Calculated properties

monoclinic FePdSb4 (P2/m), double counting: fixed, kelvin: 600 by PBEsol+DMFT at 600 K with a fixed double counting => magnetic-ion character at the poorer band edge in DMFT, set to 0 if gapless or if a wide band determines the gap 0.00 %
monoclinic Li2CrTi3N6 (Pm), double counting: following, bands: pbesol, kelvin: 600 by PBEsol+DMFT at 600 K, paramagnetic => DMFT-calculated electronic gap of the paramagnet 0.3 eV, largest dynamically screened local magnetic moment along a single axis in the paramagnetic phase (DMFT) 1.72 μ_B, maximum root-mean-square z component of the instantaneous local moment in DMFT 2.27 μ_B
tetragonal Ni4Pd (I4/mmm), (107) facet by r2SCAN+rVV10 => specific surface energy 2.28 J/m^2
monoclinic CuPd2F6 (P21/c) by r2SCAN meta-GGA => atomic volume 13.0 Å³/atom
monoclinic TiAsO3 (C2) by r2SCAN+U+rVV10 => atomic volume 13.6 Å³/atom
tetragonal Zr2Pb (I4/mmm) by r2SCAN+rVV10 => magnetic moment per atom 0.00 μ_B/atom
monoclinic CaFeO2 (P21/m) by r2SCAN+U => magnetic moment per atom 0.00 μ_B/atom
monoclinic Y2(CN2)3 (yttrium carbodiimide) (C2/m) by AFQMC on cohesion (against r2SCAN) => AFQMC correction to the cohesive energy 0.00 eV/atom
SrIrIn (P4/nmm) by r2SCAN meta-GGA => bulk elastic modulus 47 GPa
Ca(BrO3)2 (P-3) by diffusion Monte Carlo on cohesion (with LDA's fixed nodes, against r2SCAN+rVV10) => DMC correction to the cohesive energy -0.27 eV/atom
tetragonal SrCoP (I41md), (112) facet by r2SCAN meta-GGA => specific surface energy 0.83 J/m^2
CrRuO5 (P-1) by r2SCAN+rVV10 => density 4.69 g/cm^3, signed distance to the hull of all other phases (positive above) 60 meV/atom, E_coh per atom 4.97 eV/atom, density of states at the Fermi level 0.13 per eV per atom
monoclinic AuCrF7 (P21) by r2SCAN+U+rVV10 => density 5.57 g/cm^3, signed distance to the hull of all other phases (positive above) 27 meV/atom
Ti3N (P6322), (21-31) surface by r2SCAN meta-GGA => specific surface energy 2.49 J/m^2
Rb3K11(Se3)(PO4)4 (P1), (001) surface by r2SCAN meta-GGA (remark: perhaps lowered by a distortion) => specific surface energy 0.25 J/m^2
Nb2VO7 (C2) by r2SCAN+U+rVV10 (remark: the magnetic order is undecided) => largest local moment 0.74 μ_B, magnetic polarization J 0.09 T, energetic preference for ferromagnetism over the lowest-lying alternative ordering 0.0 meV per magnetic atom
tetragonal BaTi5Al3 (P4/mmm) by r2SCAN meta-GGA => atomic volume 21.2 Å³/atom
tetragonal Zr2TiO6 (I41/amd), (100) facet by r2SCAN meta-GGA => specific surface energy 0.98 J/m^2
monoclinic CsScS2 (C2/c) by HSE06 hybrid DFT => calculated smallest direct gap 3.79 eV, density 2.69 g/cm^3, signed distance to the hull of all other phases (positive above) 86 meV/atom
Nb2Te (P4/nmm) by r2SCAN+rVV10 => magnetic moment per atom 0.00 μ_B/atom
monoclinic MgB12H9 (C2) by r2SCANh => magnetic moment per atom 0.00 μ_B/atom
Cs2HgS2 (Cmmm) by r2SCAN+rVV10 => atomic volume 38.2 Å³/atom
cubic Mn23B6 (Fm-3m) by r2SCAN meta-GGA => bulk elastic modulus 104 GPa
ZnSc2GeO6 (P21/c) by r2SCAN+U => magnetic moment per atom 0.00 μ_B/atom
monoclinic MgGa2GeO6 (P21/c) by r2SCAN meta-GGA => atomic volume 11.1 Å³/atom
tetragonal MnFe3SiB4 (P42mc) by r2SCAN meta-GGA => E_form -0.22 eV/atom
monoclinic In2RuO6 (P2/c) by r2SCAN meta-GGA => E_form -1.35 eV/atom
orthorhombic Sc3CrC4 (Immm), j: 0.5, double counting: fixed, bands: pbesol, kelvin: 600 by PBEsol+DMFT at 600 K with J = 0.5 eV and a fixed double counting, paramagnetic => DMFT-calculated electronic gap of the paramagnet 0.0 eV, DMFT mass enhancement 1/Z 1.76, DMFT Sommerfeld coefficient per mole of formula units 27.0 mJ/(mol K²), largest dynamically screened local magnetic moment along a single axis in the paramagnetic phase (DMFT) 0.92 μ_B, maximum root-mean-square z component of the instantaneous local moment in DMFT 2.04 μ_B
monoclinic Si3O6Br (C2/m), start: HSE06 by derived from G0W0@HSE06 => G0W0 correction to the HSE06 band gap 2.83 eV
orthorhombic Ge2Bi5 (Pmmn) by r2SCAN+rVV10 => calculated bandgap energy 0.00 eV
Mg2Cr3VS8 (R-3m) by HSE06 hybrid DFT => calculated bandgap energy 2.04 eV
Mn2CrSbS6 (I212121) by r2SCAN+rVV10 => atomic volume 20.4 Å³/atom